| crystal | system | functional | remark | result |
|---|---|---|---|---|
| a-Al₂O₃ (7.2 OH/nm²) | bis(acetylacetonato)dioxomolybdenum adsorbed on a full inhibitor layer of bis(dimethylamino)dimethylsilane (bound by SiMe2(NMe2)2 + H* → SiC4H12N* + C2H7N; 1.8 per nm²), 1.11 nm² cell | r²SCAN+rVV10 | crowded by its periodic images; one patch of a glass that a learned potential made; the slab has a lower form | shortest oxygen–hydrogen distance, from the molecule to the surface 2.15 Å; Δz of the precursor's Mo from the undisturbed layer's top heavy atom, positive above it 1.2 Å; Q_Bader(adsorbate) -0.03 e |
| TiN(111), with a full layer of O in the places of the next N, and H on one O in three | methoxo(methyl)bis(methylcyclopentadienyl)hafnium adsorbed, 1.62 nm² cell | r²SCAN+rVV10 | - | shortest oxygen–hydrogen distance, from the molecule to the surface 1.65 Å; largest Hf-O bond stretch on adsorption 4 %; Q_Bader(adsorbate) 0.05 e |